First-principles data

DFT-PBEsol gives TaRh (P4/mmm, no. 123) (remark: without LO-TO splitting) a top optical phonon of 200 cm-1.
hybrid DFT (HSE06) predicts that a substitutional copper impurity at the platinum site (next to 2 Pt, 4 Si, 4 Ti and 2 Zr) in ZrTiPt2Si2 (Pmc2_1, no. 26) (site fraction 1/8) has a density of states within about 0.4 eV of the Fermi level of 0.276 states/eV per atom.
optPBE-vdW gives Fe3Pt4Ni4 (Immm, no. 71) (remark: doubtful: it includes the strain energy of another functional's geometry) an energy of formation of -0.15 eV/atom.
DFT-PBEsol gives C14 TiZn2 (P6_3/mmc, no. 194) a density of states within about 0.4 eV of the Fermi level of 0.710 states/eV per atom, a spin polarisation near the Fermi level of -16.37 % and a largest spin moment on one atom of 0.960 μB.
DFT (r2SCAN) gives the neutral aluminum vacancy (site 3 of 4) in GaAl7N8 (Fmm2, no. 42) (48-atom host supercell, chemical potentials taken from the elemental phases) a defect formation energy of 8.76 eV.
DFT (LDA) predicts that a (100) slab of IrRh2Zn (I4/mmm, no. 139) (3.8 Å thick layer) has a work function of 5.28 eV.
DFT (r2SCAN) gives MgHgZn6S4Te4 (Pm, no. 6) a calculated band gap of 0.23 eV.
hybrid DFT (HSE06) gives a neutral Ga vacancy (site 1 of 6) in Ga6AlN7 (Cm) (28-atom cell) (remark: doubtful: the moment doesn't fit the electron count, so bands are partly filled on this k-mesh) a calculated widest gap near the Fermi level of 1.375 eV, a calculated gap between filled and empty levels of 0.000 eV, a net spin moment of the cell of 2 μB and a largest spin moment on one atom of 0.662 μB.
r²SCAN+D3(BJ) gives a freestanding sheet of SrCaI4 (P2/m, no. 10) (layer number N = 1) an electron affinity of 2.65 eV.
hybrid DFT (HSE06) gives the neutral nitrogen vacancy (site 1 of 8) in ScAlN2 (Pm, no. 6) (32-atom host supercell, chemical potentials taken from the elemental phases) (remark: doubtful: it includes the strain energy of another functional's geometry) a defect formation energy of 5.00 eV.
DFT-PBEsol gives a substitutional sodium impurity at the zirconium site (8-fold site) in Zr5CuSb3 (P6_3/mcm, no. 193) (site fraction 1/20) a density of states within about 0.4 eV of the Fermi level of 0.567 states/eV per atom.
DD-RSH-CAM gives Se substituting for F in RbH2OF (Pnma) (1 in 8) (remark: doubtful) a calculated widest gap near the Fermi level of 4.982 eV.
hybrid DFT (HSE06) predicts that the (100) surface of K3InBr4 (I4/mmm) (16.3 Å film) has an electron affinity of 1.71 eV.
DFT-PBEsol predicts that Zn substituting for Au (12-fold site) in Au7Cu2 (P-62m) (1 in 21) has a substitution energy of -0.60 eV.
PET-MAD-S 1.6 (machine-learned potential) gives Sc2Cu2Sn (P4/mbm) an energy of formation of -0.47 eV/atom.
DFT-PBEsol predicts that a substitutional calcium impurity at the magnesium site in MgSnSb2 (I-42d, no. 122) (site fraction 1/10) has a calculated widest gap near the Fermi level of 0.364 eV and a calculated gap between filled and empty levels of 0.364 eV.